{"formula": "InGaZnO4 (amorphous, low density, 4.75 g/cm³)", "case": "O atom (bonded to 1 Ga and 3 Zn; 3.48 Å from the defect) at interstitial H (charge +1; as a hydroxyl; nearest metals Ga at 2.6 Å, In at 2.8 Å, Ga at 2.9 Å, Zn at 3.0 Å and Zn at 3.4 Å)", "xc": "r2SCAN", "remark": "such values missed their lab check; a learned potential made the glass", "¹⁷O NMR quadrupolar coupling parameter C_Q [MHz]": -1.60, "electric field gradient asymmetry parameter": 0.72}
{"formula": "amorphous multicomponent oxide with In, Ga and Zn cations in a mole ratio of 3:1:2", "case": "O atom (bonded to 1 In, 1 Ga and 2 Zn at 1.83 to 2.52 Å), defect-free, melt-quenched sample 4", "xc": "r²SCAN with semicore states", "remark": "such values missed their lab check; a learned potential made the glass", "¹⁷O NMR quadrupolar coupling parameter C_Q [MHz]": 2.62}
{"formula": "amorphous multicomponent oxide with In, Ga and Zn cations in a mole ratio of 4:1:1", "case": "O atom (bonded to 1 In, 2 Ga and 1 Zn at 1.88 to 2.49 Å), defect-free, melt-quenched sample 2", "xc": "r²SCAN with semicore states", "remark": "such values missed their lab check; a learned potential made the glass", "¹⁷O NMR quadrupolar coupling parameter C_Q [MHz]": 4.73}
{"formula": "amorphous indium-gallium oxide (3:1 In:Ga)", "case": "O atom (bonded to 2 In and 1 Ga at 1.82 to 2.13 Å), defect-free, melt-quenched sample 3", "xc": "r²SCAN with semicore states", "remark": "such values missed their lab check; a learned potential made the glass", "¹⁷O NMR quadrupolar coupling parameter C_Q [MHz]": -3.19}
{"formula": "amorphous Ga2O3", "case": "O atom (bonded to 3 Ga; 2.53 Å from the defect) at an O vacancy (charge +2; the missing O was bonded to 3 Ga; nearest metals Ga at 2.4 Å, Ga at 2.5 Å, Ga at 2.6 Å, Ga at 3.5 Å and Ga at 3.5 Å)", "xc": "LAK on r²SCAN geometries", "remark": "such values missed their lab check; a learned potential made the glass; includes a lasting rearrangement of the glass", "¹⁷O NMR quadrupolar coupling parameter C_Q [MHz]": 5.83}
{"formula": "amorphous multicomponent oxide with In, Ga and Zn cations in a mole ratio of 1:1:2", "case": "O atom (bonded to 1 Ga and 3 Zn; 3.49 Å from the defect) at interstitial H (charge -1; as a hydroxyl; nearest metals Zn at 2.5 Å, In at 2.6 Å, Zn at 2.6 Å, Zn at 2.9 Å and Zn at 3.0 Å)", "xc": "LAK on r²SCAN geometries", "remark": "such values missed their lab check; a learned potential made the glass; it may ionize in a larger cell; metals trap two of the electrons, and in HSE06 such forms are almost never as stable as charge +1; includes a lasting rearrangement of the glass", "¹⁷O NMR quadrupolar coupling parameter C_Q [MHz]": 2.50}
{"formula": "amorphous multicomponent oxide with In, Ga and Zn cations in a mole ratio of 10:1:1", "case": "O atom (bonded to 3 In and 1 Zn at 1.96 to 2.25 Å), defect-free, melt-quenched sample 2", "xc": "r2SCAN", "remark": "such values missed their lab check; a learned potential made the glass", "¹⁷O NMR quadrupolar coupling parameter C_Q [MHz]": 2.49, "electric field gradient asymmetry parameter": 0.82}
{"formula": "amorphous multicomponent oxide with In, Ga and Zn cations in a mole ratio of 1:3:2", "case": "O atom (bonded to 1 In and 2 Ga at 1.85 to 2.14 Å) (the lower in coupling of 2 such), defect-free, melt-quenched sample 7", "xc": "r2SCAN", "remark": "such values missed their lab check; a learned potential made the glass", "¹⁷O NMR quadrupolar coupling parameter C_Q [MHz]": 3.56, "electric field gradient asymmetry parameter": 0.54}
{"formula": "amorphous indium-zinc oxide (1:3 In:Zn)", "case": "O atom (bonded to 4 Zn; 3.37 Å from the defect) at an O vacancy (charge +2; the missing O was bonded to 1 In and 3 Zn; nearest metals In at 2.1 Å, Zn at 2.3 Å, Zn at 2.7 Å, Zn at 3.1 Å and Zn at 3.2 Å)", "xc": "r2SCAN", "remark": "such values missed their lab check; a learned potential made the glass", "¹⁷O NMR quadrupolar coupling parameter C_Q [MHz]": 1.96, "electric field gradient asymmetry parameter": 0.27}
{"formula": "amorphous In2O3", "case": "O atom (bonded to 3 In; 3.33 Å from the defect) at an O vacancy holding one H (charge +1; as H on metal; the missing O was bonded to 4 In; nearest metals In at 2.0 Å, In at 2.5 Å, In at 2.6 Å, In at 3.0 Å and In at 3.7 Å)", "xc": "HSE06 on r²SCAN geometries", "remark": "such values missed their lab check; a learned potential made the glass", "¹⁷O NMR quadrupolar coupling parameter C_Q [MHz]": 6.27}
{"formula": "amorphous In-Ga-Zn oxide (In:Ga:Zn = 2:1:1)", "case": "O atom (bonded to 2 In and 1 Zn; 3.77 Å from the defect) at interstitial H (charge -1; as a hydroxyl; nearest metals Zn at 2.3 Å, In at 2.6 Å, In at 2.7 Å, In at 3.0 Å and In at 3.0 Å)", "xc": "HSE06 on r²SCAN geometries", "remark": "such values missed their lab check; a learned potential made the glass; it may ionize in a larger cell; metals trap two of the electrons, and in HSE06 such forms are almost never as stable as charge +1", "¹⁷O NMR quadrupolar coupling parameter C_Q [MHz]": 4.97}